First-principles data

Crystal & Space group & Case & Functional & Remark & Result & lab value \\
\hline
zincblende GeSi & F-43m, No. 216 & P substituting for Ge, ordered structure, +1 charge state, defect concentration 1×10²⁰ cm⁻³, electron-phonon scattering neglected & HSE06 (partly with r²SCAN force constants) + T-matrix and Boltzmann transport & the same calculation in r2SCAN missed its lab check on dopants that give free carriers; the real, disordered material conducts heat much less well & κ$_{lat}$ at 300 K with the defects modeled as pure mass disorder 98.8 W/m-K; lattice thermal conductivity κ$_L$ at 300 K including only the force-constant perturbation of the defect 120 W/m-K & - \\
gas-phase abstraction from Al(CH$_3$)$_2$Cl by CH$_3$ to form Al(CH$_2$)(CH$_3$)Cl and CH$_4$ & - & - & ωB97X-D3(BJ) & - & molar reaction entropy Δ$_r$S at T = 298 K and p = 1 bar -9.8 J/(mol K); change in zero-point energy on reaction 7.2 kJ mol⁻¹ & - \\
a-In-Ga-O (In:Ga = 1:5) containing an O_i defect & - & at a site where it rests at charge 0 as a peroxide ion, with O bonded to Ga at 1.85 Å, Ga at 2.34 Å, and O bonded to Ga at 1.96 Å, In at 2.18 Å, Fermi level at the conduction band minimum, against ½O2 & HSE06 (relaxed in HSE06) & a learned potential made the glass; not checked against measurements, and a related check on crystals missed; one site in one model; includes a lasting rearrangement of the glass & E$_f$ (q = -1) -0.10 eV; E$_f$ (q = -2) -1.96 eV & - \\
near-interface N dangling bond back-bonded to three Ga atoms in Si$_3$N$_4$/GaN(1-100) & - & 1.0 Å into the GaN from interface 2, total charge 0, reaction: N• + H2 → N-H + H & RPBE & one path at one site in one model; the start was held apart, and is no minimum; not checked against measurements & energy of the initial state with respect to the neutral dangling bond plus free H$_2$ 1.40 eV & - \\
zincblende aluminum phosphide & F-43m, No. 216 & Si substituting for Al, defect charge +1, concentration 1e20 cm⁻³, carrier-phonon scattering not included & r²SCAN + T-matrix and Boltzmann transport & this method missed its lab check on dopants that give free carriers; the defect's scattering is probably a little low & average phonon-defect scattering rate at 1 THz 0.011 ns⁻¹; average phonon-defect scattering rate at 1.5 THz 0.058 ns⁻¹; average phonon-defect scattering rate at 2 THz 0.21 ns⁻¹; average phonon-defect scattering rate at 3 THz 2.4 ns⁻¹; average phonon-defect scattering rate at 4 THz 14 ns⁻¹; average phonon-defect scattering rate at 6 THz 30 ns⁻¹ & - \\
single Pt atom on freestanding 1H-MoS$_2$ monolayer with two adjacent S vacancies in the top S layer & - & deposited from above, final relaxed position, 79 atoms in the periodic sheet & r²SCAN+rVV10 & - & highest occupied eigenvalue aligned to the electrostatic vacuum potential on the atom's side -5.84 eV; LUMO energy relative to the vacuum level on the atom's side -4.78 eV & - \\
CH$_3$C(a) → CH$_3$(a) + C(a) on the nickel (111) surface & - & - & r²SCAN+rVV10//rev-vdW-DF2 & not checked against measurements & reaction energy for separately adsorbed reactants and products 0.86 eV & - \\
silicon (Si) & - & substitutional Cu, overall spin moment 0 μB when the defect charge is -1, 1 μB when it is -2 & HISS & the spin is unsure; this method missed its lab check & trap level E$_t$ − E$_v$ (-2/-1) 1.10 eV; trap depth E$_c$ − E$_t$ (-2/-1) 0.32 eV & Si (Fd-3m): defect level below the conduction band = 0.16 eV (for Cu, double acceptor, substitutional) \\